Relaxed structures from a DFT study of the aqueous oxidation of the Ge-Ge bond of Ge(GeH3)(OH)2-GeH3 (a cluster model of germanium) by H2SO5; 3 further explicit waters, its parts already together, multistep oxidation

They can include metastable forms and fragments. Learned potentials proposed many of the starting structures.

The reactants' complex (3 Ge, 16 H, 10 O and 1 S atoms, singlet), relaxed in B3LYP-D4 in a continuum of water:
30
pbc="F F F"
O -0.96 -1.072 0.173
Ge 0.307 -0.531 1.506
O 0.84 1.094 0.887
Ge 2.189 -2.069 1.255
Ge -1.116 -0.232 3.474
O 2.265 1.239 -1.293
O 1.693 0.127 -2.003
S 0.793 0.651 -3.294
O -0.228 1.536 -2.753
O 1.708 1.308 -4.202
O 0.301 -0.645 -3.742
O -2.136 0.924 -0.846
O -0.121 -2.549 -1.749
O -1.349 2.756 1.093
H -0.615 -1.666 -0.589
H 1.709 1.229 -0.449
H 2.906 -1.763 -0.066
H 1.627 -3.499 1.262
H 3.125 -1.852 2.453
H -2.278 0.702 3.094
H -0.268 0.389 4.595
H -1.648 -1.609 3.9
H -0.804 -3.182 -2.022
H -1.486 -0.275 -0.249
H -1.978 1.629 -0.177
H -1.519 1.144 -1.58
H 0.001 -1.947 -2.517
H 0.128 1.773 0.974
H -1.775 2.682 1.963
H -1.311 3.707 0.902

The products' complex (3 Ge, 16 H, 10 O and 1 S atoms, singlet), relaxed in B3LYP-D4 in a continuum of water:
30
pbc="F F F"
O 0.105 -2.595 -0.124
Ge -1.11 -1.261 -0.206
O -0.799 -0.493 1.408
Ge -3.434 -1.834 -0.661
Ge 1.196 0.105 -2.11
O -0.49 -0.05 -1.393
O -1.797 2.184 -1.232
S -1.264 2.952 0.055
O -1.995 4.204 0.041
O 0.183 3.106 -0.131
O -1.579 2.105 1.213
O 2.642 -2.114 0.737
O 1.63 -0.241 2.173
O 2.214 2.118 1.393
H 0.646 -0.359 1.9
H -1.117 0.446 1.405
H -3.917 -2.737 0.48
H -4.201 -0.506 -0.704
H -3.466 -2.555 -2.013
H 2.177 0.329 -0.955
H 1.064 1.321 -3.032
H 1.469 -1.199 -2.872
H -1.3 1.303 -1.347
H 1.908 0.696 1.839
H 1.769 -2.393 0.361
H 2.948 -2.865 1.269
H -0.06 -3.294 -0.778
H 2.135 -0.955 1.637
H 2.981 2.121 0.799
H 1.463 2.459 0.848

An intermediate (3 Ge, 16 H, 10 O and 1 S atoms, singlet), relaxed in B3LYP-D4 in a continuum of water:
30
pbc="F F F"
O -2.692 -2.54 2.274
Ge -0.955 -1.249 0.973
O -1.185 -2.705 -0.085
Ge -2.75 0.4 0.783
Ge 0.467 -1.631 2.928
O 0.457 -0.395 -0.085
O -0.066 0.02 -1.375
S 0.727 -0.797 -2.582
O 2.136 -0.456 -2.439
O 0.455 -2.207 -2.351
O 0.068 -0.211 -3.729
O 2.916 2.172 -2.864
O 1.344 1.835 0.785
O 1.287 3.356 -1.141
H -2.856 -2.154 3.15
H -0.612 -2.64 -0.877
H -3.442 0.54 2.149
H -3.768 -0.068 -0.272
H -2.142 1.752 0.368
H 1.867 -1.038 2.685
H -0.186 -0.952 4.144
H 0.566 -3.148 3.164
H 0.988 0.92 0.477
H -2.382 -3.441 2.456
H 2.674 1.222 -2.787
H 2.774 2.397 -3.797
H 0.748 2.157 1.484
H 1.291 2.525 -0.065
H 0.396 3.387 -1.525
H 1.877 2.949 -1.844
